## tetragonal Nb5Si3 (110) on a tetragonal NiSi3P4 (102) substrate
r2SCAN+rVV10 with HSE06 band edges results
remark: this method failed a lab check: a barrier's change between two metals on one substrate
φBn: 0.392 eV
φBp: 0.521 eV

## Cmce Ga(111) on R-3c AlF3(11-20)
r2SCAN+rVV10 results
minimum atom–atom distance between film and substrate: 2.43 angstrom
interface dipole: -1.30 eV